Simulation summary

When the (001) surface of SnO2 (Pnma) (11.3 Å thin film) is calculated with PBEsol, the electron affinity is 6.7 eV. As measured, SnO2 (P42/mnm) has an electron affinity of 4.9 eV. When the (100) surface of Ag8In3 (C2/m) (4.5 Å film) is calculated with PET-OMAD-S (machine-learned potential), the surface energy is 1.1 J/m².